- Si2N2O in Cmc21, C on N's site next to a vacancy of O, charge +1, atom: N with 3 Si at 1.65 to 1.77 Å, 2.7 Å from the defect: PBEsol ΔSCF on r2SCAN geometries (remark: such values missed their lab check) binding-energy shift of the N 1s photoemission peak from its position in the defect-free material 1.48 eV
- bare TiN(100), N atom (bonded to 2 C and Si, and to Ti of the surface; one of 2 alike) of intact adsorbed SiH(NMe2)3, coverage 0.86 per nm²: RPBE ΔSCF on r2SCAN+rVV10 geometries (remark: not checked against measurements; the hole is probably overscreened in this small cell) N 1s core-level shift relative to N bonded to 2 C and Si in gas-phase SiH(NMe2)3, with the work function of the adsorbate-free surface added -1.60 eV
- Si3N4 on the polar planes of Al0.25Ga0.75N, N atom (bonded to 3 Si at 1.71 to 1.83 Å; 6.3 Å from the defect's centre; 5.7 Å into the amorphous Si3N4 from the interface at the metal face (0001) of Al0.25Ga0.75N) at interstitial H (charge +1; 1.5 Å into the amorphous Si3N4 from the interface at the metal face (0001) of Al0.25Ga0.75N) in a stack: HSE06 ΔSCF (remark: atoms' shifts narrowly missed their lab check; one small model of the interface) N 1s core-level shift relative to the same atom in the defect-free structure 0.22 eV
- bare monoclinic-phase HfO2 (-111) substrate, N atom (bonded to 2 C and Hf, and to Hf of the surface; N-C 1.47 Å, N-Hf 2.28 Å, N-surface Hf 2.29 Å) of intact adsorbed HfCp(NMe2)3, coverage = 0.76/nm2: HSE06 ΔSCF on r2SCAN+rVV10 geometries (remark: not checked against measurements) ΔBE(N 1s) vs. N bonded to 2 C and 1 Hf in HfCp(NMe2)3(g) 0.07 eV
- GaN, Zr(Ga) defect, charge +1, atom: N with 3 Ga at 1.97 Å and 1 Zr at 2.06 Å, 2.1 Å from the defect: r2SCAN ΔSCF (remark: such values missed their lab check) binding-energy shift of the N 1s photoemission peak from its position in the defect-free material 0.38 eV, initial-state contribution to the N 1s core-level shift relative to the perfect crystal 0.40 eV, screening contribution to the N 1s binding-energy shift with respect to the pristine crystal -0.02 eV
- clean amorphous InGaZnO4 surface, N atom (bonded to 2 C and Zr) of intact adsorbed ZrCp(NMe2)3, coverage = 0.86/nm2: HSE06 ΔSCF on r2SCAN+rVV10 geometries (remark: not checked against measurements; one small patch, and a learned potential made the glass; at best metastable, as a reacted form is lower) nitrogen 1s binding energy minus that of nitrogen bonded to 2 carbon atoms and one zirconium atom in gaseous ZrCp(NMe2)3 0.47 eV
- a-SiO2 functionalized with OH at 4.1 groups/nm², N atom (in C4H13N2Si; bonded to 2 C and Si) of the adsorbed product of the step O-H* + SiH(NMe2)3 → O-SiH(NMe2)2* + HNMe2, coverage = 0.69/nm2: r2SCAN ΔSCF on r2SCAN+rVV10 geometries (remark: not checked against measurements; one small patch, and a learned potential made the glass; the surface is metastable, as it has a lower form; the product may have lower forms) N 1s XPS chemical shift vs. gas-phase SiH[N(CH3)2]3 (N bonded to 2 C and Si) 0.37 eV, initial-state contribution to ΔEB(N 1s), referenced to the N site with one Si and 2 C neighbors in HSi[N(CH3)2]3(g) 0.93 eV, final-state (screening) part of the N 1s shift (relative to N bonded to 2 C and Si in gaseous SiH(NMe2)3) -0.56 eV
- non-crystalline Si3N4 functionalized with NH2 at 4.3 groups/nm² and NH at 4.3 groups/nm², N atom (bonded to 2 C and Ti, and to Si of the surface) of intact adsorbed Ti(NMe2)4, coverage = 0.86/nm2: PBEsol ΔSCF on r2SCAN+rVV10 geometries (remark: not checked against measurements; one small patch, and a learned potential made the glass; the surface is metastable, as it has a lower form; partly dissociated, with a bond stretched by over 18%; a bond of the surface opens) N 1s core-level shift with respect to N bound to 2 C and Ti in gaseous Ti(NMe2)4 0.50 eV
- Si-terminated bare CoSi2(111) surface (outermost trilayer Si-Co-Si), N atom (bonded to H and 2 C) of intact adsorbed pyrrole, coverage = 0.91/nm2: RPBE ΔSCF on r2SCAN+rVV10 geometries (remark: not checked against measurements) core-level N 1s binding-energy shift (relative to N bonded to H and 2 C in gaseous pyrrole, after adding the adsorbate-free surface's work function) -1.18 eV
- adsorbate-free Mo(110), N atom (bonded to H and 2 C, and to Mo of the surface) of intact adsorbed HNMe2, coverage = 0.89/nm2: RPBE ΔSCF on r2SCAN+rVV10 geometries (remark: not checked against measurements) core-level N 1s binding-energy shift (relative to N bonded to H and 2 C in gaseous HNMe2, after adding the adsorbate-free surface's work function) -0.31 eV
- Si3N4 on Si(001), N atom (bonded to 4 Si at 1.83 to 1.95 Å; 5.4 Å from the defect's centre; 0.6 Å into the amorphous Si3N4 from the interface) at a Si vacancy with added 2 H (charge +1; spin moment 1 μB; 3.8 Å into the Si from the interface) in a stack: HSE06 ΔSCF (remark: atoms' shifts narrowly missed their lab check; one small model of the interface; the mean of any spin-split line) N 1s core-level shift relative to the same atom in the defect-free structure 1.77 eV
- diamond cubic Si in Fd-3m, N on Si's site next to interstitial C, charge +1, atom: N with 3 Si at 1.70 to 1.80 Å, part of the defect: HSE06 ΔSCF on r2SCAN geometries (remark: such values missed their lab check; one k-point can split like atoms by about 0.3 eV) N 1s core-level binding energy shift relative to substitutional N on the Si site in charge state -1 0.84 eV